Computed values

- K2HgSiTe4 [I-42m]: PET-MAD-S 1.6 (machine-learned potential) elastic constant C44 8.44 GPa, ν (Hill average) 0.261, longitudinal wave speed cL in a polycrystal 2.560 km/s, transverse wave speed cT in a polycrystalline solid 1.457 km/s, Debye temperature from elastic constants 149.8 K
- U2Rh2Sn [P4/mbm], +4.5% biaxial strain in (001), no Poisson relaxation: PBEsol magnetic moment 0.61 μ_B/atom
- Ti8AgPdZn2 [I4/mmm]: PET-OMAD-S (machine-learned potential) formation energy -0.21 eV atom⁻¹
- Sr3GeO [Pnma], at p = 4 GPa: MN12-SX (remark: doubtful: the k-mesh, or the interpolation on it, may be too coarse) strong optical absorption onset E_onset at 10 μm⁻¹ 1.052 eV, R at 589 nm 33.87 %, real part of the complex refractive index at 589 nm 3.461, extinction coefficient k at 589 nm 1.016